When gaseous TiCl3Br (name: bromotrichlorotitanium) is calculated with G0W0@ωB97X-D3(BJ)//ωB97X-D3(BJ) (remark: not checked against measurements), the EB of occupied level 1 (numbered from the HOMO, degenerate levels grouped) is 11.3 eV, the EB of occupied level 2 (numbered from the HOMO, degenerate levels grouped) is 11.9 eV, the EB of occupied level 3 (numbered from the HOMO, degenerate levels grouped) is 12.7 eV, the EB of occupied level 4 (numbered from the HOMO, degenerate levels grouped) is 12.7 eV, the EB of occupied level 5 (numbered from the HOMO, degenerate levels grouped) is 13.0 eV and the EB of occupied level 6 (numbered from the HOMO, degenerate levels grouped) is 13.2 eV.
We ran G0W0@ωB97X-D3(BJ)//ωB97X-D3(BJ) on gaseous RhHF2 (name: difluorohydridorhodium) (remark: not checked against measurements) and found that its EB of occupied level 1 (numbered from the HOMO, degenerate levels grouped) is 10.7 eV, its EB of occupied level 2 (numbered from the HOMO, degenerate levels grouped) is 11.6 eV, its EB of occupied level 3 (numbered from the HOMO, degenerate levels grouped) is 11.8 eV, its EB of occupied level 4 (numbered from the HOMO, degenerate levels grouped) is 12.0 eV, its EB of occupied level 5 (numbered from the HOMO, degenerate levels grouped) is 12.9 eV and its EB of occupied level 6 (numbered from the HOMO, degenerate levels grouped) is 14.0 eV.
We ran G0W0@ωB97X-D3(BJ)//ωB97X-D3(BJ) on gaseous SiHMe2 (name: hydridodimethylsilicon) (remark: not checked against measurements) and found that its EB of occupied level 1 (numbered from the HOMO, degenerate levels grouped) is 7.9 eV, its EB of occupied level 2 (numbered from the HOMO, degenerate levels grouped) is 11.4 eV, its EB of occupied level 3 (numbered from the HOMO, degenerate levels grouped) is 11.6 eV, its EB of occupied level 4 (numbered from the HOMO, degenerate levels grouped) is 11.8 eV, its EB of occupied level 5 (numbered from the HOMO, degenerate levels grouped) is 14.2 eV and its EB of occupied level 6 (numbered from the HOMO, degenerate levels grouped) is 14.6 eV.
We ran G0W0@ωB97X-D3(BJ)//ωB97X-D3(BJ) on gaseous GaMe3(AsH3) (name: (arsine)trimethylgallium) and found that its EB of occupied level 1 (numbered from the HOMO, degenerate levels grouped) is 9.3 eV.
We ran G0W0@ωB97X-D3(BJ)//ωB97X-D3(BJ) on gaseous TaF5(py) (name: pentafluoro(pyridine)tantalum) (remark: not checked against measurements) and found that its EB of occupied level 1 (numbered from the HOMO, degenerate levels grouped) is 10.8 eV, its EB of occupied level 2 (numbered from the HOMO, degenerate levels grouped) is 11.7 eV, its EB of occupied level 3 (numbered from the HOMO, degenerate levels grouped) is 12.5 eV, its EB of occupied level 4 (numbered from the HOMO, degenerate levels grouped) is 13.8 eV, its EB of occupied level 5 (numbered from the HOMO, degenerate levels grouped) is 14.1 eV and its EB of occupied level 6 (numbered from the HOMO, degenerate levels grouped) is 14.4 eV.